Compound & Case & Functional & Remark & Result \\
\hline
interstitial H in amorphous In-Ga-Zn oxide (In:Ga:Zn = 10:1:1) & 177-atom sample no. 7 & DD-PBE0 + transition-state theory with r²SCAN prefactors & a learned potential made the glass; the activation energy is too high, to judge by measurements & Arrhenius activation energy of the defect diffusivity (q = +1, 100–400 °C) 1.19 eV; Arrhenius pre-exponential of the diffusivity as log10(D$_0$ in cm²/s), q = +1, T = 100–400 °C -0.8 \\
H at an interstitial site in amorphous In-Sn oxide (In:Sn = 9:1 at. ratio) & 153-atom sample no. 3 & DD-PBE0 + transition-state theory with r²SCAN prefactors & a learned potential made the glass; the activation energy is too high, to judge by measurements on In-Ga-Zn oxides & Arrhenius activation energy of the defect diffusivity (q = +1, 100–400 °C) 1.24 eV; Arrhenius pre-exponential of the diffusivity as log10(D$_0$ in cm²/s), q = +1, T = 100–400 °C -0.7 \\
H at an interstitial site in amorphous In-Ga-Zn oxide (In:Ga:Zn = 2:2:1 at. ratio) & 168-atom sample no. 6 & HSE06 (relaxed in HSE06) + transition-state theory with r²SCAN prefactors & a learned potential made the glass; the activation energy is too high, to judge by measurements; corrected for the glass's own relaxation & Arrhenius activation energy of the defect diffusivity (q = +1, 100–400 °C) 1.09 eV; Arrhenius pre-exponential of the diffusivity as log10(D$_0$ in cm²/s), q = +1, T = 100–400 °C -1.8 \\
H at an interstitial site in amorphous In-Sn-Zn oxide (In:Sn:Zn = 1:1:1 at. ratio) & 150-atom sample no. 3 & HSE06 (relaxed in HSE06) + transition-state theory with r²SCAN prefactors & a learned potential made the glass; the activation energy is too high, to judge by measurements on In-Ga-Zn oxides & Arrhenius activation energy of the defect diffusivity (q = +1, 100–400 °C) 1.04 eV; Arrhenius pre-exponential of the diffusivity as log10(D$_0$ in cm²/s), q = +1, T = 100–400 °C -3.0 \\
H at an interstitial site in amorphous In-W-Zn oxide (In:W:Zn = 3:1:2 at. ratio) & 155-atom sample no. 3 & DD-PBE0 + transition-state theory with r²SCAN prefactors & a learned potential made the glass; the activation energy is too high, to judge by measurements on In-Ga-Zn oxides & Arrhenius activation energy of the defect diffusivity (q = +1, 100–400 °C) 1.27 eV; Arrhenius pre-exponential of the diffusivity as log10(D$_0$ in cm²/s), q = +1, T = 100–400 °C -1.2 \\
O-vacancy defect in an a-In-Zn-O film composition of In:Zn = 1:1 (atomic) & 162-atom sample no. 3 & HSE06 + transition-state theory with r²SCAN prefactors & a learned potential made the glass; not checked against measurements; corrected for the glass's own relaxation & Arrhenius activation energy of the defect diffusivity (q = +2, 100–400 °C) 1.04 eV; Arrhenius pre-exponential of the diffusivity as log10(D$_0$ in cm²/s), q = +2, T = 100–400 °C -2.6 \\
H at an interstitial site in amorphous In-Si oxide (In:Si = 14:1 at. ratio) & mean over samples & r²SCAN + transition-state theory & a learned potential made the glass; the activation energy is too high, to judge by measurements on In-Ga-Zn oxides & Arrhenius activation energy of the defect diffusivity (q = +1, 100–400 °C) 1.22 eV \\